{"formula": "lone cobalt atom on a free-standing one-layer 1T-PtSe2 membrane with two Se vacancies, one in each face and as near each other as possible", "case": "where the adatom comes to rest", "xc": "r2SCAN+rVV10", "remark": "this method missed its lab check", "distance from the sheet's mid-plane [Å]": 1.13}
{"formula": "H/Si(100)-(2×1) at 1 ML coverage (one H on each dimerized Si)", "case": "band of the rock of CH3 bonded to C (mixed with the C-C stretch of CH2 bonded to C and Si; C-C stretch of CH3 bonded to C; the higher in wavenumber of 2 such; one mode per cell) at the reacting site after the step Si-H* + Si(nPr)(OMe)3 → Si-Si(nPr)(OMe)2* + MeOH, cell area 1.2 nm²", "xc": "PBEsol", "remark": "not checked against measurements; the product may have lower forms; rough, from few k-points", "IR intensity per cell summed over both in-plane directions [km/mol]": 1.5}